Computed values

compound  symmetry  method  modulus of rigidity (G) [GPa]  modulus of elasticity in tension [GPa]  lab value
Cs2BaTe2O6  R-3m  DFT-r2SCAN  11  30  -
AlCo6Mn5  Cmmm  DFT-r2SCAN  126  313  -
Hf2SiN  P63/mmc  DFT-r2SCAN  100  255  -
Be2Sn2As3P  C2  r²SCAN+rVV10  49  120  -
Cu2Sr3O5  Immm  r²SCAN+U  65  163  -
PbLa4Se3  I4/mmm  DFT-r2SCAN  35  89  -
AgYBaTe3  Cmcm  r²SCAN+rVV10  21  53  -
Ba2Mn2Bi2O  P63/mmc  DFT-r2SCAN  26  65  -
spinel CdAl2O4  Fd-3m  DFT-r2SCAN  72  192  -
Pd12HfLa3  Im-3m  DFT-r2SCAN  54  142  -
Nb2RuAl3  P63/mmc  DFT-r2SCAN  99  251  -
ZrTiW4  F-43m  DFT-r2SCAN  94  247  -
ZrY2O5  Cmcm  DFT-r2SCAN  50  136  -
W2Ta3  I4/mmm  r²SCAN+rVV10  68  186  Ta0.6W0.4 (alloy, Im-3m): Young's modulus = 290 GPa (polycrystal, powder metallurgy, read from smoothed curve)
Cu3KP3O8F6  C2/c  r²SCAN+U+rVV10  16  44  -
BeCa2N2  I4/mmm  DFT-r2SCAN  44  113  -